Simulation summary

Hf₂NbSe₂Te₄ (space group P3m1) | LDA | atomic volume 25 Å³/atom
GaAlP2 (space group P2/m) | PBEsol (remark: without LO-TO splitting) | highest Γ-point phonon frequency 464 1/cm
Na₂BeGeSe₃S (space group P1), biaxially strained by -0.75% in the (001) plane | PET-OMat-S (machine-learned potential) | atomic volume 24 Å³/atom
ordered TaSi₀.₅Ge₀.₅ (space group P2/m) | HSE06 | transverse wave speed cT in a polycrystalline solid 2.825 km/s | Debye temperature ΘD from the average sound velocity 371.0 K
K₂PtS₂ (space group Immm) | M06 | calculated minimum direct energy gap 4.122 eV
Hf2Nb2C3N (space group Pmmm) | PET-OMat-S (machine-learned potential) | atomic volume 12 Å³/atom
Sr₂MnI₆ (space group P3̄1m) | HISS | largest atomic spin magnetic moment 4.763 μ_B
In₄N₃As (space group P3m1), -2.4% [0001] uniaxial strain | PBEsol | calculated bandgap energy 0.0 eV
NbPt₃S₈ (space group P3̄m1) | r2SCAN+rVV10 (remark: without LO-TO splitting) | highest Γ-point phonon frequency 349 1/cm
GeSi₅ (space group P3m1), at 0.5 GPa | HSE06 | calculated minimum direct energy gap 2.222 eV
YN (yttrium(III) nitride) (space group P6₃/mmc), applied [11̄00]–[112̄0] shear of +1.5% | evGW0@r2SCAN | calculated bandgap energy 1.7 eV [experiment: unstrained YN (Fm-3m): band gap = 1.5 eV]
CsNaLiTaS₄ (space group I4̄), at 2 GPa | PBEsol (remark: without LO-TO splitting) | highest Γ-point phonon frequency 437 1/cm
InPO₄ (indium orthophosphate) (space group Cmmm), applied [010]–[100] shear of +3.6% | r2SCAN | E(ε) − E(0) 1.833 meV/atom | σ_shear 1.706 GPa
MnZn₃Se₄ (space group P4̄3m) | PBEsol | E_f -0.5 eV atom⁻¹
Rb₂PdHg₂Cl₈ (space group C2/m) | HSE06 | calculated bandgap energy 3.4 eV
MgY₂Rh₂ (space group Immm), at 1.5 GPa | PBEsol | density of states N(E) averaged over approximately EF ± 0.2 eV 0.532 states/eV per atom
MgScCuP2 (space group P3m1) | PBEsol | density of states N(E) averaged over approximately EF ± 0.2 eV 0.089 states/eV per atom | VRH shear modulus G 43.97 GPa | Hill Young's modulus EH 107.5 GPa | elastic stiffness coefficient c11 176.9 GPa | elastic stiffness coefficient c12 54.83 GPa | elastic stiffness coefficient c13 38.66 GPa
NaCu₃Se₂ (space group P3̄m1) | PBEsol | lowest ω_opt(Γ) (< 0 if imaginary) 33.73 1/cm
Sn2S3Te (space group P3m1) | rVV10 | lowest ω_opt(Γ) (< 0 if imaginary) 22.98 1/cm
CsLiCdTe₂ (space group I4̄m2) | PBEsol | mh* (harmonic average over directions) 0.412 m₀ | VRH shear modulus G 12.45 GPa | Hill Young's modulus EH 31.06 GPa | elastic stiffness coefficient c11 45.13 GPa | elastic stiffness coefficient c12 8.13 GPa
CdHe₂TiF₆ (space group Fm3̄m) | PBEsol (remark: doubtful) | electron band mass 7.82 m₀
HfPtAg₂ (space group I4/mmm), fixed HfPtPd₂ cell | HSE06 | calculated bandgap energy 0.0 eV
Y5InN6 (space group P2/m), +1.6% biaxial strain in the (010) plane | PET-OMat-S (machine-learned potential) | E(ε) − E(0) 7.051 meV/atom | direction-averaged in-plane stress σip (positive for tension) 4.876 GPa
BaYAgS₂Se (space group Cmcm) | CAM-B3LYP | calculated bandgap energy 5.1 eV